## La6Sn2AsSe3 [C2/m]
r²SCAN+rVV10 results
density of states at the Fermi level: 0.26 per eV per atom

## Pd3Be [Cmcm]
r2SCAN results
density of states at the Fermi level: 0.30 per eV per atom

## BaSrAg10 [Pmmm]
r2SCAN results
average QTAIM charge of Ba: 1.30 e
average QTAIM charge of Sr: 1.44 e
average QTAIM charge of Ag: -0.27 e

## Ga2TeSe2 [Cc]
r²SCAN + SOC results
valence-band spin splitting: 5 meV
k-linear spin-splitting coefficient of the valence band: 0.18 eV Å
conduction-band spin splitting Δc: 9 meV
spin-splitting strength α in the conduction band: 0.35 eV Å

## Fe5Al [C2/m]
r2SCAN results
enthalpy of formation: -0.1 eV/atom

## La2IrPtZn4 [Amm2]
r2SCAN results
orbital-resolved DOS at EF for La 5d (eV⁻¹ per La atom): 0.68
orbital-resolved DOS at EF for La 4f (eV⁻¹ per La atom): 0.11
orbital-resolved DOS at EF for Ir 5d (eV⁻¹ per Ir atom): 0.37
orbital-resolved DOS at EF for Pt 5d (eV⁻¹ per Pt atom): 0.13
orbital-resolved DOS at EF for Zn 3d (eV⁻¹ per Zn atom): 0.009

## NdPdP [P63/mmc]
r2SCAN results
orbital-resolved DOS at EF for Nd 5d (eV⁻¹ per Nd atom): 0.57
orbital-resolved DOS at EF for Pd 4d (eV⁻¹ per Pd atom): 0.088
orbital-resolved DOS at EF for P 3p (eV⁻¹ per P atom): 0.11

## Lu2NiSn6 [Cmmm]
r2SCAN results
magnitude of the Ni quadrupole coupling constant: 8.27 MHz
highest ν_NQR(Ni): 4.13 MHz

## Nd3Pd5Sn5 [C2/m]
r2SCAN results
volume per atom: 22 Å³/atom

## KCe3S6 [P21/m]
HSE06 results
calculated minimum direct band gap: 0.65 eV

## Rb2Ni(SO4)2·6H2O [P21/c]
r²SCAN+U results
n(S 3p) per atom summed over filled states: 1.2
barycentre of the filled part of the S 3p band referenced to the valence band edge Ev: -5.79 eV
n(O 2p) per atom summed over filled states: 5.0
barycentre of the filled part of the O 2p band referenced to the valence band edge Ev: -3.22 eV

## Y8As3PSe4 [R-3m]
r2SCAN results
Bader volume averaged over Y sites: 15.8 Å³
Bader volume averaged over As sites: 32.8 Å³
Bader volume averaged over P sites: 31.2 Å³
Bader volume averaged over Se sites: 32.6 Å³

## AuInSe2 [P-421m]
r²SCAN+rVV10 results
barycentre of the filled part of the Se 4p band referenced to the valence band edge Ev: -2.52 eV

## Au6Ga2Al [C2/m]
r2SCAN results
density of states at the Fermi level: 0.31 per eV per atom

## Ag6SnTe4 [Fmm2]
r²SCAN+rVV10 results
absorption cross section per unit volume of a small sphere in water from 400 to 700 nm: 9.5 μm²/μm³
absorption cross section per unit volume of a small sphere in water from 700 to 1350 nm: 1.9 μm²/μm³

## HoHS [P-6m2]
HSE06 results
remark: 4f levels left out
calculated minimum direct band gap: 3.05 eV

## La2NiIrO6 [P-1]
r²SCAN+U results
n(La 5d) per atom summed over filled states: 1.1
barycentre of the filled part of the La 5d band referenced to the valence band edge Ev: -4.23 eV
n(La 4f) per atom summed over filled states: 0.2
barycentre of the filled part of the La 4f band referenced to the valence band edge Ev: -3.17 eV
n(Ni 3d) per atom summed over filled states: 8.2
barycentre of the filled part of the Ni 3d band referenced to the valence band edge Ev: -3.84 eV

## PtAg4Au [P4/mmm]
r2SCAN results
enthalpy of formation: 0.0 eV/atom

## CaMn6As4 [P-6m2]
r2SCAN results
11 component of the elastic stiffness tensor in Voigt notation: 129 GPa
12 component of the elastic stiffness tensor in Voigt notation: 34.0 GPa
13 component of the elastic stiffness tensor in Voigt notation: 30.6 GPa
33 component of the elastic stiffness tensor in Voigt notation: 139 GPa
44 component of the elastic stiffness tensor in Voigt notation: 43.3 GPa

## CuAsTe2 [Pnma]
r²SCAN+rVV10 results
E above hull: 39 meV/atom
cohesive energy: 3.05 eV/atom
ρ_calc: 6.14 g/cm^3
DFT+SOC formation energy: 0.006 eV/atom

## TlLa5Te4 [I4/m]
r²SCAN+rVV10 results
density of states at the Fermi level: 0.46 per eV per atom

## calcium monophosphide [P-62m]
r2SCAN results
valence-band separation Ev1 − Ev2: 0.00 eV

## Ba9Ge4O [I4/m]
r2SCAN results
E above hull: 31 meV/atom
cohesive energy: 3.54 eV/atom
ρ_calc: 5.03 g/cm^3

## NiRhIr4 [P4/mmm]
r2SCAN results
interband ε2 at 3 eV: 16
interband ε2 at 5 eV: 5.2

## Sc2NiGa5 [I4/mmm]
r2SCAN results
EFG tensor eigenvalue Vzz for Sc: -1.08 ×10²¹ V/m²
asymmetry parameter of the electric field gradient at Sc: 0.23
magnitude of the Sc quadrupole coupling constant: 5.74 MHz
highest ν_NQR(Sc): 1.22 MHz
EFG tensor eigenvalue Vzz for Ni: 1.95 ×10²¹ V/m²
asymmetry parameter of the electric field gradient at Ni: 0.00

## Ir3Zn [C2/m]
r2SCAN results
reflectance at a wavelength of 450 nm: 62 %
reflectance at a wavelength of 550 nm: 69 %
reflectance at a wavelength of 633 nm: 70 %
reflectance at a wavelength of 650 nm: 70 %

## K4V(CN)6 [P21/c]
r2SCAN results
enthalpy of formation: -0.4 eV/atom

## TlFeCl4 [P21/m]
HSE06 results
calculated bandgap energy: 3.1 eV

## Sr3Ga3Ge2NbO14 [P321]
r2SCAN results
average QTAIM charge of Sr: 1.68 e
average QTAIM charge of Ga: 1.97 e
average QTAIM charge of Ge: 2.41 e
average QTAIM charge of Nb: 2.91 e
average QTAIM charge of O: -1.33 e

## Sr5VN5 [Pbcm]
r2SCAN results
K0: 82 GPa

## Sc4Ni2Ir [R-3m]
r2SCAN results
worst-axis ρ0λ: 21.1 ×10⁻¹⁶ Ω m²

## HfPt5Si [P4/mmm]
r2SCAN results
interband ε2 at 0.5 eV: 8.0
interband ε2 at 0.75 eV: 12
interband ε2 at 1 eV: 15
interband ε2 at 1.25 eV: 17
interband ε2 at 1.5 eV: 21
interband ε2 at 2 eV: 36